DFT results

With r2SCAN+D3(BJ), we obtain for HgZn3Te4 (Cm) an electron effective mass m* of 0.09 m₀.